monoclinic W4VTiN6 (space group Pm), C_i× defect, relative to the pure elements, supercell of 24 atoms; PBEsol; formation energy 5.42 eV
Ta3W5 (space group Im-3m), neutral N interstitial, 32-atom cell, W-rich; HSE06 (remark: doubtful: it includes the strain energy of another functional's geometry); formation energy -0.80 eV
Ba8Pd3Cu (space group R-3m), neutral Pd interstitial, 24-atom cell, from the pure elements; PBEsol; formation energy -0.81 eV
orthorhombic ordered GaAs0.125Sb0.875 (space group Amm2), As_i× defect, relative to the pure elements, supercell of 32 atoms; PBEsol+D3(BJ) (remark: doubtful: it includes the strain energy of another functional's geometry); formation energy 2.30 eV
rhombohedral SnZr4S8 (space group R-3m), S_i× defect, relative to the pure elements, supercell of 26 atoms; PET-OMat-S (machine-learned potential); formation energy 0.95 eV
monoclinic Zn4Mg2S3Se3 (space group Pm), Zn_i× defect, relative to the pure elements, supercell of 24 atoms; AM05 (remark: doubtful: it includes the strain energy of another functional's geometry); formation energy 2.60 eV
monoclinic ordered Sc0.125Ga0.5Al0.375N (space group Cm), V_Ga× defect (site 4 of 4), relative to the pure elements, supercell of 32 atoms; PBEsol; formation energy 7.65 eV
tetragonal ordered Zr0.25Ti0.75Fe (space group P4/mmm), H_i× defect, relative to the pure elements, supercell of 32 atoms; optPBE-vdW (remark: doubtful: it includes the strain energy of another functional's geometry); formation energy 0.26 eV
tetragonal Rh4SrSi3 (space group P4/mmm), Si_Rh× defect, relative to the pure elements, supercell of 32 atoms; SevenNet-l3i5 (machine-learned potential); formation energy 1.34 eV
orthorhombic ordered Ta0.5Nb1.5C (space group Pmn21), V_Nb× defect (site 1 of 3), relative to the pure elements, supercell of 24 atoms; HSE06 (remark: doubtful: it includes the strain energy of another functional's geometry); formation energy 5.58 eV
trigonal ordered Mg2Sn1.5Ge1.5O8 (space group P3m1), V_Mg× defect (site 1 of 4), relative to the pure elements, supercell of 26 atoms; r2SCAN; formation energy 9.72 eV
hexagonal GaNiV (space group P63/mmc), Vac_Ga× defect, relative to the pure elements, supercell of 36 atoms; HSE06 (remark: doubtful: it includes the strain energy of another functional's geometry); formation energy 1.54 eV